DFT results

crystal	space group	method	density [g/cm³]	energy above competing phases [meV/atom]	cohesive energy [eV/atom]
CuPt-ordered GaAlAs2	-	r2SCAN	4.48	3	3.58
NHCl	P2	r2SCAN+rVV10	1.77	341	2.91
Cu1 I1 Mn1 S1	P4/nmm, #129	PBE	4.21	22	3.34
Sr2CuO2F2	I4/mmm	r2SCAN+rVV10	5.18	18	5.17